Computed values

Formula & Symmetry & Functional & Remark & E − E$_{fluorite}$ [meV/atom] \\
\hline
AmO2 & P42/mnm & WC & doubtful: it includes the strain energy of another functional's geometry & 136.4 \\